DFT results

[AM05] Ta2O5 (ditantalum pentoxide) (space group Pmmn), (010) face, slab thickness = 6.5 Å: E_vac − E_CBM = 3.67 eV; vs measured: Ta2O5 (phase not stated): electron affinity = 3.3 eV
[PBE] ordered NaCl0.5Br0.5 (space group R-3m), neutral Cl-on-Br antisite, supercell size: 28 atoms, reference: pure elements (remark: doubtful: it includes the strain energy of another functional's geometry): defect formation energy = -0.52 eV